Computed values

At the r²SCAN level, a (101̄1) slab of Sn₆AgPt₃ (P3̄m1) (remark: perhaps lowered by a distortion) shows a γ_surf of 0.51 J/m^2.
At the r²SCAN+rVV10 level, the (10-14) surface of MgHf(BO3)2 (R-3) shows a γ_surf of 1.23 J/m^2.
At the r²SCAN+rVV10 level, a (010) slab of SnPbKRbBr₂Cl₄ (P1̄) shows a γ_surf of 0.22 J/m^2.
According to r²SCAN, a (101) slab of IrNi₄B₃ (I4/mcm) (ISPIN = 1) has a γ_surf of 1.80 J/m^2.
According to r²SCAN, a (0001) slab of CdMgAgTlSe₄ (P3m1) has a γ_surf of 0.07 J/m^2.
At the r²SCAN level, a (0001) slab of InPd₈B (P3̄1m) shows a γ_surf of 1.33 J/m^2.
According to r²SCAN+rVV10, a (0001) slab of Sr₃Tl₂O₄ (P3̄m1) has a γ_surf of 0.19 J/m^2.
According to r²SCAN, the (101) surface of Y2Mn3Al9 (Cmcm) has a γ_surf of 1.59 J/m^2.
At the r²SCAN level, the (211) surface of SrNi2P4 (I4/mmm) (no spin) shows a γ_surf of 0.73 J/m^2.
According to r²SCAN, a (110) slab of monoclinic double perovskite NbScSr₂O₆ has a γ_surf of 1.26 J/m^2.
At the r²SCAN level, a (210) slab of lanthanum rhodium oxide (LaRhO₃) (Pnma) shows a γ_surf of 1.67 J/m^2.
At the r²SCAN+rVV10 level, the (01-11) surface of Tl2WO4 (P-3m1) (remark: perhaps lowered by a distortion) shows a γ_surf of 0.26 J/m^2.
At the r²SCAN level, a (114) slab of Os₃Nd₂CaSi₉ (I4mm) shows a γ_surf of 1.51 J/m^2.
At the r²SCAN+U level, a (010) slab of V₃CdMg₄F₁₆ (Imm2) shows a γ_surf of 0.71 J/m^2.
According to GGA-PBEsol, a (101̄2) slab of Bi₁₈In₄BeZr₃₀N (P31m) has a γ_surf of 1.34 J/m^2.
According to r²SCAN, a (111) slab of lutetium dioxycarbonate (Lu₂O₂(CO₃)) (C2/c) has a γ_surf of 1.22 J/m^2.
At the r²SCAN level, a (011) slab of PtBe₇Zn₂₄Te₃₂ (C2) shows a γ_surf of 0.32 J/m^2.
According to r²SCAN, the (0001) surface of Sm23Mg4Pt7 (P63mc) (another cut) has a γ_surf of 1.06 J/m^2.
According to r²SCAN, a (112̄0) slab of Ga₂Ni₂Si (P3m1) (ISPIN = 1) has a γ_surf of 1.16 J/m^2.
According to r²SCAN, the (321) surface of Ni4Zn2AlGe (I4/mmm) (no spin) has a γ_surf of 1.62 J/m^2.
At the r²SCAN level, a (221) slab of beryllium tungstate (BeWO₄) (Pm3̄n) shows a γ_surf of 0.37 J/m^2.
At the r²SCAN+D4 level, a (213̄1) slab of Ge₃P₂Se₃ (R3m) shows a γ_surf of 0.30 J/m^2.
At the r²SCAN+U level, a (111̄) slab of Sc₂Ni₇O₁₀ (P1̄) shows a γ_surf of 1.37 J/m^2.
At the r²SCAN level, the (213) surface of Ag6GeO4(SO4) (I41/amd) shows a γ_surf of 0.60 J/m^2.